Calculated properties

harmonic transition-state theory on rev-vdW-DF2 predicts that the conversion of surface-bound Al(CH₃)₃I and MoO₂I into surface-bound Al(CH₃)₂I and MoO₂(CH₃)I on Mo(321) (remark: this method missed its lab check on barriers; only an estimate, as no saddle converged; further bonds break past the saddle) has a log10 of the forward rate constant in site⁻¹ s⁻¹ at 200 °C and unit coverages of -0.4, a log10 of the forward rate constant in site⁻¹ s⁻¹ at 300 °C and unit coverages of 1.8, a log10 of the forward rate constant in site⁻¹ s⁻¹ at 400 °C and unit coverages of 3.3 and a log10 kb (s⁻¹ per site, unit coverages) at 300 °C of -8.5.
harmonic transition-state theory on RPBE//rev-vdW-DF2 gives the reaction Ru(dmbd)(CO)3* → Ru(CO)3* + dmbd* on Ru(0001) precovered with 7.5 H per nm² (1.59 nm² cell, dmbd: 2,3-dimethylbutadiene) (remark: a ligand is bound by another atom than usual; DFT didn't follow the whole path; may be too fast, as any rise to the separated fragments isn't counted) a lg(k_fwd/s⁻¹) at 200 °C of 0.5, a lg(k_fwd/s⁻¹) at 300 °C of 2.8 and a lg(k_fwd/s⁻¹) at 400 °C of 4.5.
harmonic transition-state theory on RPBE//rev-vdW-DF2 gives the reaction AlF* → Al* + F* on Rh(211) a lg(k_fwd/s⁻¹) at 200 °C of -6.4, a lg(k_fwd/s⁻¹) at 300 °C of -3.1, a lg(k_fwd/s⁻¹) at 400 °C of -0.7, a log10 kb (s⁻¹ per site, unit coverages) at 300 °C of 9.2 and a log10 of the reaction probability per gas-surface collision at 300 °C of 0.0.